Relaxed structures from a DFT study of the recoil ejection of Co from the surface of bare Co(0001)

They can include metastable forms, forms that only their symmetry keeps from distorting, and reference structures, such as a clean host or a free molecule. Many lattices were held, and may come from another functional. Learned potentials proposed many of the starting structures, and made any amorphous part.

A slab (60 Co atoms, net moment 106.4 μB), relaxed in r2SCAN with the first 24 atoms held:
60
Lattice="8.5332 0 0 -4.2666 7.39 0 0 0 22" pbc="T T F"
Co 2.844 0 2
Co 7.111 0 2
Co 0.711 1.232 2
Co 4.978 1.232 2
Co -1.422 2.463 2
Co 2.844 2.463 2
Co 0.711 3.695 2
Co 4.978 3.695 2
Co -1.422 4.927 2
Co 2.844 4.927 2
Co -3.555 6.158 2
Co 0.711 6.158 2
Co 1.422 0 4.002
Co 5.689 0 4.002
Co -0.711 1.232 4.002
Co 3.556 1.232 4.002
Co 1.422 2.463 4.002
Co 5.689 2.463 4.002
Co -0.711 3.695 4.002
Co 3.555 3.695 4.002
Co -2.844 4.927 4.002
Co 1.422 4.927 4.002
Co -0.711 6.158 4.002
Co 3.556 6.158 4.002
Co 2.851 0.011 6.018
Co 7.117 0.011 6.018
Co 0.717 1.243 6.018
Co 4.984 1.243 6.018
Co -1.416 2.475 6.018
Co 2.851 2.474 6.018
Co 0.717 3.706 6.018
Co 4.984 3.706 6.018
Co -1.416 4.938 6.018
Co 2.851 4.938 6.018
Co -3.549 6.17 6.018
Co 0.717 6.17 6.018
Co 3.554 1.229 8.064
Co 7.82 1.229 8.064
Co 1.42 2.46 8.063
Co 5.687 2.46 8.063
Co -0.713 3.693 8.064
Co 3.554 3.692 8.063
Co 1.42 4.924 8.065
Co 5.687 4.924 8.063
Co -0.713 6.156 8.063
Co 3.554 6.155 8.064
Co -2.846 7.387 8.064
Co 1.42 7.387 8.065
Co 0.71 1.23 10.005
Co 4.976 1.23 10.005
Co 2.843 2.461 10.005
Co 7.11 2.461 10.005
Co 0.709 3.693 10.005
Co 4.976 3.693 10.005
Co -1.424 4.924 10.004
Co 2.843 4.924 10.004
Co 0.709 6.156 10.005
Co 4.976 6.156 10.004
Co -1.424 7.388 10.005
Co 2.843 7.388 10.005
